SOGGA11 run on Co₃Pb (Cmcm) finished: electronic density of states near the Fermi level (within about 0.2 eV) = 1.200 states/eV per atom, spin polarisation in the vicinity of the Fermi level = -42.29 %, largest on-site spin moment = 1.597 μB
DFT-HSE06 run on CdZrN2 (I41/amd), +1.5% uniaxial strain along [001], other dimensions held finished: theoretical VBM–CBM gap = 1.44 eV
HSE12s run on Al₄GdIn₂Y (P4/mmm) finished: bulk elastic modulus = 70 GPa
TASK run on Co₂HfNiO₆ (R3) finished: largest on-site spin moment = 2.967 μB
DFT-HSE06 run on Ca₃O₆S (R3̄) finished: theoretical minimum direct energy gap = 6.196 eV
DFT-HSE06 run on ordered TaAlOBr₀.₅Cl₃.₅ (P1), on the lattice of Ta2Ga2O2BrCl7 finished: theoretical VBM–CBM gap = 0.00 eV
DFT (LDA) run on Fe2TlTe3 (Cmcm) finished: magnetic moment = 0.54 μ_B/atom
DFT (LDA) run on rock-salt AsIn, at 1 GPa finished: bulk elastic modulus = 83 GPa [observed: AsIn (rock-salt, Fm-3m): bulk modulus = 40.6 GPa (high-pressure phase, extrapolated to zero pressure, EDXD)]
DFT-r2SCAN run on Nb2MoS8 (C2/m) finished: volume per atom = 25.4 A^3/atom
DFT-r2SCAN run on Co5PdNi2 (R3m), at 5 GPa finished: volume per atom = 11.1 A^3/atom
HSE12s run on O₃ScY (Pnma) finished: strong-absorption edge at α = 10 × 10⁴ cm⁻¹ = 7.068 eV, reflectance R at λ = 589 nm = 10.75 %, n(589 nm) = 1.976, absorption index k at 589 nm = 0.000, n(193 nm) = 2.445, absorption index k at 193 nm = 0.000
r2SCAN+rVV10 run on ReS₂Se₄Zr₂ (P3m1) finished: ΔEf = -0.97 eV per atom
PET-OMat-S (machine-learned potential) run on Na2ScSbS4 (P2/m) finished: modulus of rigidity (Hill average) = 28.58 GPa, isotropic Young's modulus in the Voigt–Reuss–Hill (VRH) scheme = 70.94 GPa, Voigt-Reuss-Hill Poisson ratio ν_VRH = 0.241, polycrystalline longitudinal sound velocity = 5.088 km/s, S-wave velocity of the polycrystalline material = 2.972 km/s, Debye temperature ΘD from the average sound velocity = 350.9 K
MGGAC run on AlNa₂NiO₄ (P2/m), at 4 GPa (remark: not the ground state) finished: magnetic moment = 0.00 μ_B/atom
DFT-r2SCAN run on As₄CoRh₃S₄ (R3) finished: electron band mass = 0.55 m_0
DFT-r2SCAN run on Mg₇P₃ (P6₃mc) finished: ΔEf = -0.41 eV per atom
DFT-HSE06 run on Ni₃Pt₂Y₃ (P6̄2m) finished: theoretical VBM–CBM gap = 0.00 eV
PET-OMAD-S (machine-learned potential) run on C₂NbV₂ (R3̄m) finished: bulk elastic modulus = 230 GPa
DFT-HSE06 run on NbRu2Al3 (P4/mmm) finished: electronic density of states near the Fermi level (within about 0.2 eV) = 0.328 states/eV per atom
r2SCAN0 run on BaCa₅O₈Zr (Immm) finished: theoretical minimum direct energy gap = 6.118 eV
DFT-PBEsol run on ordered Hf₀.₅Ti₀.₅O₂ (P4̄2₁m), +0.5% biaxial strain in the (001) plane finished: hole effective mass mh* harmonically averaged over directions = 2.501 m_0, elastic strain energy = 0.536 meV per atom, average in-plane normal stress (+ tensile, − compressive) = 1.828 GPa
DFT-r2SCAN run on Ir₂Si₂Sr (I4/mmm) finished: volume per atom = 17.9 A^3/atom
DFT-PBEsol run on ordered InP₀.₈₇₅Sb₀.₁₂₅ (P4̄m2), on the lattice of In8As7Sb finished: second-order elastic constant C44 = 35.52 GPa, Voigt-Reuss-Hill Poisson ratio ν_VRH = 0.212, polycrystalline longitudinal sound velocity = 4.128 km/s, S-wave velocity of the polycrystalline material = 2.496 km/s, Debye temperature ΘD from the average sound velocity = 267.5 K
PET-OMat-S (machine-learned potential) run on Bi₃LiNa₂S₈Zr (C2/m) (remark: without LO-TO splitting) finished: highest-frequency Γ mode without LO–TO splitting = 290 cm-1